Simulation summary

formula, space group, case, method, result
MnTe2Zn, P-4m2, -, GGA-PBE, largest single-site spin moment (m_max) 4.585 μB
minrecordite (C2CaO6Zn), -, "Ga atom occupying a C lattice site, 1 in 8", r²SCAN, M_tot per cell 1 μB; largest single-site spin moment (m_max) 0.159 μB